DFT results

DFT (LDA) predicts that tetragonal (P42/nmc) Hf0.5Zr0.5O2 with Gd on 6.25% of the cation sites and compensating vacancies on 1.56% of the O sites (clamped to the polar phase's (001) plane at +1% biaxial strain, in its own lowest orientation, one quasi-random Hf15Zr15Gd2O63 cell) (remark: the same calculation in r2SCAN+rVV10 missed its lab check; the tetragonal cell is distorted, and is tetragonal only on average) has an average clamped static dielectric constant of 31.6, a clamped out-of-plane static dielectric constant with the c axis lying in the film plane of 36.4, a lowest principal clamped static permittivity ε^S of 21.8, a middle eigenvalue of the static dielectric tensor at fixed strain of 36.0 and a largest eigenvalue of the static dielectric tensor at fixed strain of 37.0.
DFT-PBEsol gives perovskite CaTiO3 with 1 Ti vacancy and 2 O vacancies in 8 formula units (lowest arrangement found, stress-free, space group P1, pseudocubic axes a ≤ b ≤ c, single domain at 0 K and fixed strain) (remark: the same calculation in r2SCAN+rVV10 missed its lab check; the cell is polar, so this may be a frozen ferroelectric's response; r2SCAN+rVV10 overestimates undoped CaTiO3's permittivity) a mean zero-frequency dielectric permittivity ε(0) of 81.0, an a-axis static dielectric constant of 72.7, a static permittivity εb of 84.0 and a zero-frequency relative permittivity for E ∥ c of 86.3.